| formula | symmetry | method | average DOS within approximately ±0.4 eV of the Fermi level [states/eV per atom] |
|---|---|---|---|
| trigonal NbS6Se4Sn4 | P3m1 | BEEF-vdW | 0.223 |